| formula | space group | system | theory | remark | E_f [eV] |
|---|---|---|---|---|---|
| AlBN2 | R3m | neutral Al vacancy, 64-atom cell, from the pure elements | TPSS | doubtful: it includes the strain energy of another functional's geometry | 7.19 |